First-principles data

We ran DFT-r2SCAN on BaSr3Ag4 [Pm] and found that its elastic tensor component C11 is 40.7 GPa, its elastic tensor component C12 is 22.5 GPa, its elastic tensor component C13 is 17.9 GPa, its elastic tensor component C22 is 48.5 GPa, its elastic tensor component C23 is 23.8 GPa and its elastic tensor component C33 is 42.0 GPa.